Calculated properties

IrO₃ (11-20) (R-3c, #167)
functional: DFT-r2SCAN
electron work function: 6.79 eV

Mo₂CuGa₂Al₃ (P-4m2, #115), gap: HSE06, wavelength: 365, period: 100, width: 30, height: 150
functional: Meep, on r2SCAN
polarization extinction ratio (PER) of the wire grid at 365 nm: 52.7 dB
transmission of the wire grid at 365 nm: 59 %

Sn(BF₄)₂ (I4/m, #87)
functional: DFT-r2SCAN
quadrupolar splitting (QS) of tin-119: 0.03 mm/s

HgS (I4₁/acd, #142)
functional: r2SCAN+rVV10
enthalpy of formation: -0.18 eV atom⁻¹
experiment: HgS (red (cinnabar), P3121): formation enthalpy -57.7 kJ/mol

LaMg₃Sb₅Se₆S₆ (001) (Cm, #8)
functional: DFT-r2SCAN
surface energy γ: 0.12 J/m^2

Te₇S (P3₂21, #154)
functional: r2SCAN+rVV10
theoretical band gap: 0.36 eV

ordered Ga₀.₂Al₀.₈As (R3m, #160), temperature: 300
functional: DFT-r2SCAN
lattice thermal conductivity along the most conductive direction at 300 K (BTE, r2SCAN): 52.58 W m-1 K-1
isotopically pure average lattice thermal conductivity at 300 K (r2SCAN, BTE): 44.83 W m-1 K-1
four-phonon contribution to the total scattering rate of heat-carrying phonons at 300 K (BTE, r2SCAN): 12.3 %
cutoff MFP giving half of the total lattice thermal conductivity at 300 K by the BTE with the r2SCAN meta-GGA: 198.3 nm
BTE-calculated LTC along the a axis at 300 K using r2SCAN: 52.58 W m-1 K-1
lattice thermal conductivity along the b axis at 300 K (BTE, r2SCAN): 52.58 W m-1 K-1

Te₃Se (C2, #5)
functional: r2SCAN+rVV10
bulk modulus B0: 23 GPa

AlVO₄ (C2/m, #12)
functional: r2SCAN+U
enthalpy of formation: -2.78 eV atom⁻¹

Rb₄K₄Pt (I4/m, #87)
functional: r2SCAN, from the optical spectrum
intraband plasma frequency: 2.64 eV

VW₆O₁₂ (R3, #146), double counting: following, kelvin: 600
functional: r2SCAN+DMFT at 600 K
percentage of magnetic-ion-derived states at the poorer edge of the DMFT gap Eg, reported as 0 if Eg is zero or set by a wide band: 3 %

CdZnS2 (P-4m2)
functional: DFT-r2SCAN
bulk modulus B0: 69 GPa

Li4InGa3Te8 (P-4)
functional: r2SCAN+rVV10
net magnetic moment μ: 0.00 μB per atom

NiCuSi (P6₃/mmc, #194)
functional: DFT-r2SCAN
net magnetic moment μ: 0.00 μB per atom

Sc₂TiC₃ (P-3m1, #164)
functional: DFT-r2SCAN
atomic volume: 11.8 Å^3/atom

ScPSe₄ (P2₁, #4)
functional: an independent-particle absorption spectrum (r2SCAN, shifted to HSE06's gap)
theoretical absorption onset relative to the band gap: 0.13 eV

ullmannite-type IrSbSe
functional: Meep, on r2SCAN with the gap of HSE06
polarization extinction ratio (PER) of the wire grid at 365 nm: 53.2 dB
transmission of the wire grid at 365 nm: 55 %

K2Pd3Te4 (Fddd)
functional: DFT-HSE06
enthalpy of formation: -0.80 eV atom⁻¹

CaRe₄B₄ (P4₂/n, #86)
functional: a learned potential, on a structure that the potential relaxed and DFT didn't
volume of the MLFF-optimized structure without DFT optimization: 12.75 Å^3/atom
energy of formation ΔEf from a machine-learned interatomic potential at the geometry optimized with that potential rather than DFT: -0.244 eV atom⁻¹
machine-learned force field energy above the hull of competing phases (MLFF-optimised geometry, not optimised by DFT): 39 meV per atom

KAgZn₂As₂Se₆ (I222, #23)
functional: DFT-r2SCAN
volumetric mass density: 4.76 g/cm3
formation energy with respect to competing phases: 23 meV per atom
E_coh: 2.86 eV atom⁻¹

T′-La₂CuO₄ (I4/mmm, #139)
functional: r2SCAN+U
remark: without scattering by spins
BTE-calculated LTC along the a axis at 300 K using r2SCAN+U: 8.42 W m-1 K-1
lattice contribution to the thermal conductivity along b at 300 K (Peierls–Boltzmann equation, r2SCAN with a Hubbard U correction): 8.42 W m-1 K-1
lattice thermal conductivity along the c axis at 300 K (BTE, r2SCAN+U): 4.36 W m-1 K-1
largest eigenvalue of κ_lat (r2SCAN+U, phonon BTE, T = 300 K): 8.42 W m-1 K-1
average lattice thermal conductivity of the isotopically pure crystal at 300 K (BTE, r2SCAN+U): 7.09 W m-1 K-1

Li₁₂U₃WN₁₂ (Im-3m, #229)
functional: DFT-r2SCAN
modulus of rigidity (G): 91 GPa
elastic modulus: 229 GPa

Hf₂Ti₂V₂O₁₃ (Cmm2, #35), gap: G0W0
functional: derived from HSE06, and from the Bethe-Salpeter equation (on r2SCAN's bands, from G0W0's gap), with any spin-orbit correction
excitation energy of the lowest optically active exciton, including any spin-orbit correction: 2.85 eV

Ta3C2S2 (R-3m)
functional: vdW-DF3-opt2
net magnetic moment μ: 0.00 μB per atom